DFT results

| crystal | symmetry | theory | result |
|---|---|---|---|
| monoclinic OsTl₂Br₄Cl₂ | C2/m | r2SCAN+rVV10 | sizes of spin moments (with spin-orbit coupling, Os) 1.04 μB |
| orthorhombic Au₁₄MnSb | Amm2 | r2SCAN meta-GGA | sizes of spin moments (with spin-orbit coupling, Mn) 4.30 μB |
| cubic RuMnCrSb | F-43m | r2SCAN meta-GGA | sizes of spin moments (with spin-orbit coupling, Cr) 2.88 μB; sizes of spin moments (with spin-orbit coupling, Mn) 3.89 μB; sizes of spin moments (with spin-orbit coupling, Ru) 0.56 μB; net spin moment (with spin-orbit coupling) 1.64 μB per formula unit |
| monoclinic UCrRbO₆ | P2₁/c | r2SCAN+U | sizes of spin moments (with spin-orbit coupling, Cr) 0.80 μB |
| Na3NpF8 | I4/mmm | r2SCAN+U | sizes of spin moments (with spin-orbit coupling, Np) 1.68 μB; net spin moment (with spin-orbit coupling) 1.89 μB per formula unit |
| Rb2NpI2Br4 | I4/mmm | r2SCAN+U | sizes of spin moments (with spin-orbit coupling, Np) 2.86 μB |
| Cs2CaEuSb2 | P-4m2 | r2SCAN+rVV10 | sizes of spin moments (with spin-orbit coupling, Eu) 6.89 μB |
| U2ScB6C3 | P6/mmm | r2SCAN meta-GGA | sizes of spin moments (with spin-orbit coupling, U) 1.31 μB |